| compound | space group | case | method | result |
|---|---|---|---|---|
| IrAsTe | Pca2₁ | (010) slab, 6.2 Å film | HISS+SOC | CBM depth below vacuum 4.05 eV |
| Ba₂CuAu₄Sb₃ | P4̄m2 | - | r²SCAN | unit-cell edge length a 4.787 Å; lattice constant c 11.02 Å; calculated density 9.807 g cm⁻³; mean nearest-neighbour distance 2.921 Å; average bond length from Cu to its 4 closest atoms 2.706 Å |
| ScAuAg | - | thin (100)-oriented layer, about 9 Å thick, with Zn for the outermost Ag | GGA-PBEsol | work function 3.65 eV |
| Zr₅CdPb₃ | P6₃/mcm | neutral vacant cadmium site (Va_Cd), 36-atom cell | r²SCAN | average outward displacement of the defect's nearest neighbors -0.106 Å; largest displacement magnitude among host-lattice atoms 0.157 Å |